Calculated properties

formula; space group; method; result
La2SbN; No. 62; r2SCAN+rVV10; "modulus of rigidity (G) 22.5 GPa; tensile modulus 57.7 GPa; Poisson's ratio ν 0.28; mass density 6.26 g/cm³; bulk modulus 37.4 GPa; universal anisotropic index 4.7"
Sr2InBi4; No. 115; r2SCAN+rVV10; formation energy per atom -0.57 eV/atom
La2Mg4PdAu; Amm2; r²SCAN; "interband contribution to ε2 at 0.5 eV 60; interband contribution to ε2 at 0.75 eV 43; interband contribution to ε2 at 1 eV 31; interband contribution to ε2 at 1.25 eV 26; interband contribution to ε2 at 1.5 eV 28; interband contribution to ε2 at 2 eV 21"
Ag6Br5Cl; No. 156; r2SCAN+rVV10 shifted to the HSE06 gap; "no(589 nm) 2.11; nc(589 nm) 2.23"
Cu10Hg3Zn2Sn5S20; No. 5; HSE; calculated band gap 0.86 eV
Ag2AlSn; P4/mmm; r²SCAN; ρλ product along the least favorable axis 15.6 ×10⁻¹⁶ Ω m²
SrCo2Ga5; No. 71; r²SCAN; "11 component of the elastic stiffness tensor in Voigt notation 136 GPa; 12 component of the elastic stiffness tensor in Voigt notation 45.6 GPa; 13 component of the elastic stiffness tensor in Voigt notation 11.0 GPa; 22 component of the elastic stiffness tensor in Voigt notation 144 GPa; 23 component of the elastic stiffness tensor in Voigt notation 48.2 GPa; 33 component of the elastic stiffness tensor in Voigt notation 106 GPa"
Mg4In5Sn2; No. 10; r²SCAN; "partial DOS of In 5s states at EF per eV and In atom 0.10; partial DOS of In 5p states at EF per eV and In atom 0.36; partial DOS of Sn 5s states at EF per eV and Sn atom 0.071; partial DOS of Sn 5p states at EF per eV and Sn atom 0.49"